Simulation summary

When the initial uptake of tetrakis(dimethylamido)hafnium after the inhibitor bis(dimethylamino)dimethylsilane (100 Pa; a full layer wherever it stays) on TiN(111) with a monolayer of O occupying the next N sites and an H:O ratio of 1:3 in that layer, versus amorphous HfO$_{2}$ with 6.7 OH per nm² (precursor partial pressure 10 Pa) is calculated with transition-state theory on rev-vdW-DF2//r2SCAN+rVV10 (no better than guessing on published processes) (remark: this method missed its lab check on sticking probabilities; first steps on ideal surfaces, not a film's selectivity; one patch of a glass that a learned potential made; the limits are for a further step that takes 1 s or no time; this approach missed its lab check on selectivity; uptake on HfO2 is rough; uptake on oxidised TiN is rough), the lower limit of the base-10 logarithm of the rate of uptake on oxidised TiN relative to that on HfO$_{2}$ at 150 °C is 12.8, the lower limit of the base-10 logarithm of the rate of uptake on oxidised TiN relative to that on HfO$_{2}$ at 250 °C is 12.5, the lower limit of the base-10 logarithm of the rate of uptake on oxidised TiN relative to that on HfO$_{2}$ at 350 °C is 12.3, the upper limit of the base-10 logarithm of the uptake rate on oxidised TiN relative to HfO$_{2}$ at 150 °C is 20.4, the upper limit of the base-10 logarithm of the uptake rate on oxidised TiN relative to HfO$_{2}$ at 250 °C is 18.7 and the upper limit of the base-10 logarithm of the uptake rate on oxidised TiN relative to HfO$_{2}$ at 350 °C is 17.6.